DFT results

According to PBEsol, TiVMoPt(110) surface [#216] (film 6.5 angstroms in thickness) has a vacuum work function of 4.67 eV.

According to r2SCAN, Ti3MoC3(001) surface [#63] (film 8.6 angstroms in thickness) has a vacuum work function of 4.19 eV.

According to HSE06+D3(BJ), an isolated sheet of Ta5Te2 [#139] (layer count 1) (remark: doubtful) has a vacuum work function of 3.86 eV.

At the r2SCAN level, WCo2Ni(100) surface [#139] (film 7.2 angstroms in thickness) shows a vacuum work function of 4.83 eV.

According to rMS-RPBEl, Y3C(11-20) surface [#166] (film 3.5 angstroms in thickness) has a vacuum work function of 2.32 eV.

At the r²SCAN+SOC level, ZrPtIn(110) surface [#216] (film 9.0 angstroms in thickness) shows a vacuum work function of 3.96 eV.

According to r²SCAN+SOC, Ca2Rh(100) surface [#140] (film 10.4 angstroms in thickness) has a vacuum work function of 2.60 eV.

According to PBEsol, BaIn2Ga(010) surface [#38] (film 5.0 angstroms in thickness) has a vacuum work function of 3.37 eV.

At the PBEsol level, BiO2(110) surface [#15] (film 10.7 angstroms in thickness) shows a vacuum work function of 5.41 eV.

At the HSE03 level, NbRh(001) surface [#10] (film 4.5 angstroms in thickness) shows a vacuum work function of 4.52 eV.

According to PBEsol, the (100) surface of CeRh2Ge2 [I4/mmm] (8.2 Å film) has a vacuum work function of 4.14 eV.

According to r2SCAN, the (010) surface of TiWB2 [Pmc21] (9.0 Å film) has a vacuum work function of 4.48 eV.

According to PBEsol, the (10-10) surface of YbZnSn [P63mc] (4.0 Å film) has a vacuum work function of 3.93 eV.

According to r2SCAN, the (10-10) surface of TaAl [P63/mmc] (12.6 Å film) has a vacuum work function of 4.42 eV.

At the PBEsol level, the (11-20) surface of Au3Ag2Sn3 [P63/mcm] (8.2 Å film) (remark: doubtful: the cells may differ in a second way, such as a distortion that only some of them made, so their differences needn't come from the stated change) shows a vacuum work function of 4.57 eV.

According to r²SCAN+rVV10, Ca4Mg(100) surface [#87] (film 9.6 angstroms in thickness) has a vacuum work function of 2.77 eV.

According to LDA, the (100) surface of MgMnP [P4/nmm] (9.3 Å film) has a vacuum work function of 4.38 eV.

According to HSE06, the (110) surface of Au3Cu2Ge [P4/mmm] (4.4 Å film) has a vacuum work function of 4.66 eV.

At the PBEsol level, the (101) surface of Ta5Nb4Pd [P4/mmm] (12.8 Å film) shows a vacuum work function of 3.68 eV.

According to LDA, WIr(110) surface [#123] (film 7.8 angstroms in thickness) has a vacuum work function of 5.16 eV.

According to r2SCAN, Ba2MgSn6(11-20) surface [#164] (film 6.9 angstroms in thickness) has a vacuum work function of 3.85 eV.

According to r2SCAN, a (100) film of MnCo4Ni4 (about 11 Å thick (on the ordered crystal's own axes)) has a vacuum work function of 4.44 eV.

At the rVV10 level, an isolated sheet of NpSe3 [#11] (layer count 1) shows a vacuum work function of 5.42 eV.

According to HSE06, Pt5NiGe3(010) surface [#38] (film 11.5 angstroms in thickness) has a vacuum work function of 5.02 eV.

According to r2SCAN, the (110) surface of TiRuRhIn [F-43m] (4.4 Å film) has a vacuum work function of 4.61 eV.

At the PBEsol level, AuSn(110) surface [#62] (film 9.9 angstroms in thickness) shows a vacuum work function of 4.29 eV.

At the HISS level, Ca4Ga2N(101) surface [#141] (film 9.3 angstroms in thickness) shows a vacuum work function of 2.29 eV.

At the PBEsol level, the (110) surface of Y5PdCu4 [P4/mmm] (9.7 Å film) shows a vacuum work function of 3.25 eV.

At the vdW-DF3-opt1 level, the (100) surface of Ba2Sr3Ca4 [C2/m] (8.3 Å film) shows a vacuum work function of 2.69 eV.

According to PBEsol, the (11-20) surface of TiNb3CN3 [R3m] (7.7 Å film) has a vacuum work function of 3.69 eV.

At the vdW-DF-cx level, Hf2Pt2AlSb(110) surface [#122] (film 8.8 angstroms in thickness) shows a vacuum work function of 3.78 eV.

According to N12, Y3RhGa3Sn2(10-10) surface [#189] (film 6.2 angstroms in thickness) has a vacuum work function of 3.28 eV.